First-principles data

| Formula | Symmetry | Functional | Remark | Result |
|---|---|---|---|---|
| half-Heusler TiPtGe | F-43m | HSE06 | - | κph(300 K) along a from HSE06 Boltzmann transport calculations 30.16 W/(m K); lattice contribution to the thermal conductivity along b at 300 K (Boltzmann transport, HSE06 hybrid functional) 30.16 W/(m K); κL,c (300 K, BTE, HSE06) 30.16 W/(m K); HSE06 BTE mean free path Λ50 at 50% thermal conductivity accumulation at 300 K 145.7 nm; Tr(κL)/3 of the isotope-pure crystal at 300 K from the phonon Boltzmann equation with HSE06 31.32 W/(m K); fractional four-phonon scattering rate Γ4/Γ_tot of heat-carrying phonons at 300 K from the HSE06 Boltzmann transport equation (BTE) 2.6 % |
| Li5NbO5 | C2/m, #12 | HSE06 | - | κph(300 K) along a from HSE06 Boltzmann transport calculations 2.30 W/(m K); lattice contribution to the thermal conductivity along b at 300 K (Boltzmann transport, HSE06 hybrid functional) 5.41 W/(m K); κL,c (300 K, BTE, HSE06) 2.50 W/(m K); HSE06 BTE mean free path Λ50 at 50% thermal conductivity accumulation at 300 K 5.7 nm; Tr(κL)/3 of the isotope-pure crystal at 300 K from the phonon Boltzmann equation with HSE06 3.43 W/(m K); fractional four-phonon scattering rate Γ4/Γ_tot of heat-carrying phonons at 300 K from the HSE06 Boltzmann transport equation (BTE) 19.7 % |
| CdP4 | P21/c | HSE06 | - | κph(300 K) along a from HSE06 Boltzmann transport calculations 0.62 W/(m K); lattice contribution to the thermal conductivity along b at 300 K (Boltzmann transport, HSE06 hybrid functional) 1.44 W/(m K); κL,c (300 K, BTE, HSE06) 1.16 W/(m K); HSE06 BTE mean free path Λ50 at 50% thermal conductivity accumulation at 300 K 2.6 nm; Tr(κL)/3 of the isotope-pure crystal at 300 K from the phonon Boltzmann equation with HSE06 1.08 W/(m K); fractional four-phonon scattering rate Γ4/Γ_tot of heat-carrying phonons at 300 K from the HSE06 Boltzmann transport equation (BTE) 24.5 % |
| CoTi2O2(PO4)2 | P21/c | HSE06 | without scattering by spins | κph(300 K) along a from HSE06 Boltzmann transport calculations 5.14 W/(m K); lattice contribution to the thermal conductivity along b at 300 K (Boltzmann transport, HSE06 hybrid functional) 4.28 W/(m K); κL,c (300 K, BTE, HSE06) 4.08 W/(m K); Tr(κL)/3 of the isotope-pure crystal at 300 K from the phonon Boltzmann equation with HSE06 4.62 W/(m K); κph at 300 K along the most thermally conductive direction, from the BTE at the HSE06 level 5.47 W/(m K) |
| CuZn2AlS4 | I-42m, #121 | HSE06 | - | κph(300 K) along a from HSE06 Boltzmann transport calculations 10.86 W/(m K); lattice contribution to the thermal conductivity along b at 300 K (Boltzmann transport, HSE06 hybrid functional) 10.86 W/(m K); κL,c (300 K, BTE, HSE06) 11.52 W/(m K); HSE06 BTE mean free path Λ50 at 50% thermal conductivity accumulation at 300 K 239.6 nm; Tr(κL)/3 of the isotope-pure crystal at 300 K from the phonon Boltzmann equation with HSE06 11.21 W/(m K); HSE06 four-phonon scattering fraction for heat-carrying modes at 300 K 13.1 % |
| CdGaSbS | R3m, #160 | HSE06 | - | κph(300 K) along a from HSE06 Boltzmann transport calculations 11.99 W/(m K); lattice contribution to the thermal conductivity along b at 300 K (Boltzmann transport, HSE06 hybrid functional) 11.99 W/(m K); κL,c (300 K, BTE, HSE06) 10.83 W/(m K); HSE06 BTE mean free path Λ50 at 50% thermal conductivity accumulation at 300 K 157.9 nm; Tr(κL)/3 of the isotope-pure crystal at 300 K from the phonon Boltzmann equation with HSE06 11.83 W/(m K); fractional four-phonon scattering rate Γ4/Γ_tot of heat-carrying phonons at 300 K from the HSE06 Boltzmann transport equation (BTE) 14.7 % |
| Rb2Zn3O4 | C2/c, #15 | HSE06 | - | κph(300 K) along a from HSE06 Boltzmann transport calculations 2.02 W/(m K); lattice contribution to the thermal conductivity along b at 300 K (Boltzmann transport, HSE06 hybrid functional) 2.06 W/(m K); κL,c (300 K, BTE, HSE06) 2.98 W/(m K); HSE06 BTE mean free path Λ50 at 50% thermal conductivity accumulation at 300 K 27.4 nm; Tr(κL)/3 of the isotope-pure crystal at 300 K from the phonon Boltzmann equation with HSE06 2.39 W/(m K); fractional four-phonon scattering rate Γ4/Γ_tot of heat-carrying phonons at 300 K from the HSE06 Boltzmann transport equation (BTE) 7.3 % |
| Ga4SnO7 | Pmn21 | HSE06 | - | κph(300 K) along a from HSE06 Boltzmann transport calculations 3.79 W/(m K); lattice contribution to the thermal conductivity along b at 300 K (Boltzmann transport, HSE06 hybrid functional) 4.33 W/(m K); κL,c (300 K, BTE, HSE06) 4.43 W/(m K); HSE06 BTE mean free path Λ50 at 50% thermal conductivity accumulation at 300 K 58.3 nm; Tr(κL)/3 of the isotope-pure crystal at 300 K from the phonon Boltzmann equation with HSE06 4.22 W/(m K); fractional four-phonon scattering rate Γ4/Γ_tot of heat-carrying phonons at 300 K from the HSE06 Boltzmann transport equation (BTE) 18.9 % |
| orthorhombic AgInS2 | - | HSE06 | - | κph(300 K) along a from HSE06 Boltzmann transport calculations 1.36 W/(m K); lattice contribution to the thermal conductivity along b at 300 K (Boltzmann transport, HSE06 hybrid functional) 1.50 W/(m K); κL,c (300 K, BTE, HSE06) 1.64 W/(m K); HSE06 BTE mean free path Λ50 at 50% thermal conductivity accumulation at 300 K 71.4 nm; Tr(κL)/3 of the isotope-pure crystal at 300 K from the phonon Boltzmann equation with HSE06 1.51 W/(m K); fractional four-phonon scattering rate Γ4/Γ_tot of heat-carrying phonons at 300 K from the HSE06 Boltzmann transport equation (BTE) 27.7 % |
| In2AlSb3 | I-4m2, #119 | HSE06 | - | κph(300 K) along a from HSE06 Boltzmann transport calculations 15.50 W/(m K); lattice contribution to the thermal conductivity along b at 300 K (Boltzmann transport, HSE06 hybrid functional) 15.50 W/(m K); κL,c (300 K, BTE, HSE06) 9.57 W/(m K); HSE06 BTE mean free path Λ50 at 50% thermal conductivity accumulation at 300 K 320.8 nm; Tr(κL)/3 of the isotope-pure crystal at 300 K from the phonon Boltzmann equation with HSE06 13.61 W/(m K); fractional four-phonon scattering rate Γ4/Γ_tot of heat-carrying phonons at 300 K from the HSE06 Boltzmann transport equation (BTE) 16.1 % |
| HfVO4 | C2/m | HSE06 | without scattering by spins | κph(300 K) along a from HSE06 Boltzmann transport calculations 7.09 W/(m K); lattice contribution to the thermal conductivity along b at 300 K (Boltzmann transport, HSE06 hybrid functional) 9.70 W/(m K); κL,c (300 K, BTE, HSE06) 5.41 W/(m K); Tr(κL)/3 of the isotope-pure crystal at 300 K from the phonon Boltzmann equation with HSE06 7.32 W/(m K); κph at 300 K along the most thermally conductive direction, from the BTE at the HSE06 level 9.70 W/(m K) |
| Cd4BeS5 | I-4, #82 | HSE06 | - | κph(300 K) along a from HSE06 Boltzmann transport calculations 7.04 W/(m K); lattice contribution to the thermal conductivity along b at 300 K (Boltzmann transport, HSE06 hybrid functional) 7.04 W/(m K); κL,c (300 K, BTE, HSE06) 5.95 W/(m K); HSE06 BTE mean free path Λ50 at 50% thermal conductivity accumulation at 300 K 208.3 nm; Tr(κL)/3 of the isotope-pure crystal at 300 K from the phonon Boltzmann equation with HSE06 6.84 W/(m K); fractional four-phonon scattering rate Γ4/Γ_tot of heat-carrying phonons at 300 K from the HSE06 Boltzmann transport equation (BTE) 12.5 % |